Computed values

crystal, space group, system, theory, remark, result
Al5NiRu4, "P4/mmm, No. 123", -, LDA, -, density of states within about 0.2 eV of the Fermi level 0.632 states/eV per atom
CuNiSr2P2 (11-20), "P-6m2, No. 187", 5.9 Å film, HSE, -, density of states within about 0.2 eV of the Fermi level 0.123 states/eV per atom
ordered MoGe0.5Si1.5 (110), "P4mm, No. 99", 9.1 Å film, mBEEF, -, density of states within about 0.2 eV of the Fermi level 0.409 states/eV per atom
Al3ZnSc3Si2, "P-62m, No. 189", -, HISS, -, density of states within about 0.2 eV of the Fermi level 0.346 states/eV per atom
HfCuP2, "P4/nmm, No. 129", -, N12, -, density of states within about 0.2 eV of the Fermi level 0.309 states/eV per atom
CeNiZn, P-62m, -, r²SCAN, -, density of states within about 0.2 eV of the Fermi level 1.255 states/eV per atom
Ni2Se3S, C2/m, "sheet, 2 layers", r2SCAN+rVV10, -, density of states within about 0.2 eV of the Fermi level 0.465 states/eV per atom
Pt3V2 (110), "I4/mmm, No. 139", 5.7 Å film, r2SCAN+SOC, -, density of states within about 0.2 eV of the Fermi level 1.117 states/eV per atom
Y3CuAl3Si2, P-62m, -, HSE, -, density of states within about 0.2 eV of the Fermi level 0.347 states/eV per atom
Pt2MnTa (100), "I4/mmm, No. 139", 5.8 Å film, r²SCAN, -, density of states within about 0.2 eV of the Fermi level 0.690 states/eV per atom; spin polarisation near the Fermi level 1.32 %; largest spin moment on one atom 4.232 μB
ordered AgBr0.5Cl1.5, "Pm, No. 6", "freestanding sheet, 5 layers", r2SCAN+D3(BJ), -, density of states within about 0.2 eV of the Fermi level 0.789 states/eV per atom
PtSrAs, -, "slab cut parallel to the (11-20) plane, about 11 Å thick (on the ordered crystal's own axes)", r²SCAN, -, density of states within about 0.2 eV of the Fermi level 0.429 states/eV per atom
Co3Rh2 (10-11), "R-3m, No. 166", 8.9 Å film, r²SCAN, -, density of states within about 0.2 eV of the Fermi level 0.984 states/eV per atom; spin polarisation near the Fermi level -55.77 %; largest spin moment on one atom 2.211 μB
Pt2Ni, I4/mmm, -, r2SCAN+SOC, -, "density of states within about 0.2 eV of the Fermi level 0.836 states/eV per atom; largest spin moment on one atom 1.002 μB; largest orbital moment on one atom, in size 0.078 μB"
MnNi5, Cmmm, -, GGA-PBEsol, -, density of states within about 0.2 eV of the Fermi level 1.166 states/eV per atom; spin polarisation near the Fermi level -19.05 %; shear modulus (Hill average) 105.7 GPa; Young's modulus (Hill average) 271.3 GPa; largest spin moment on one atom 3.047 μB; Poisson's ratio (Hill average) 0.284
ordered PtGe0.5Si0.5 (100), "Pmma, No. 51", 9.8 Å film, GGA-PBEsol, -, density of states within about 0.2 eV of the Fermi level 0.189 states/eV per atom
AlZnV4C2 (11-20), "P-6m2, No. 187", 7.2 Å film, r2SCAN+D3(BJ), -, density of states within about 0.2 eV of the Fermi level 0.740 states/eV per atom
RuMnNbTi, -, "slab cut parallel to the (110) plane, about 9 Å thick, with Co for the outermost Mn", HSE, doubtful, density of states within about 0.2 eV of the Fermi level 0.497 states/eV per atom
Zn2Cu2Ca (100), "I4/mmm, No. 139", 6.2 Å film, GGA-PBEsol, -, density of states within about 0.2 eV of the Fermi level 0.394 states/eV per atom
Rh2TiSi, "I4/mmm, No. 139", -, HSE, -, density of states within about 0.2 eV of the Fermi level 0.102 states/eV per atom
Y2PtTe, R-3m, -, r2SCAN+SOC, -, density of states within about 0.2 eV of the Fermi level 0.493 states/eV per atom; mean Fermi velocity 2.876 10⁵ m/s
WOF3, "Cmcm, No. 63", "freestanding sheet, 1 layer", MS-PBEl, -, density of states within about 0.2 eV of the Fermi level 0.802 states/eV per atom
TaMgN2 (101), "I41/amd, No. 141", 3.8 Å film, GGA-PBEsol, -, density of states within about 0.2 eV of the Fermi level 0.698 states/eV per atom
Nb2B3 (001), "Cmcm, No. 63", 4.7 Å film, vdW-DF-C09, doubtful, density of states within about 0.2 eV of the Fermi level 0.420 states/eV per atom